{"compound": "Mo", "space_group": "Im3̄m", "system": "under [100] uniaxial tensile stress", "method": "r2SCAN", "remark": "this method missed its lab check", "ideal tensile strength (first maximum of the true stress) [GPa]": 31.5, "ideal strength to Young's modulus ratio": 0.078}
{"compound": "AlN", "space_group": "P63mc", "system": "ordered alloy with Mn on 1 of 8 Al sites, wurtzite structure, neutral Al7MnN8 cell of symmetry P3m1, in tension along [0001], other stresses relaxed", "method": "HSE06 on r2SCAN geometries", "remark": "not checked against measurements; earlier instabilities weren't tested", "tensile σ_ideal (estimated at r2SCAN ε_peak) [GPa]": 39.0}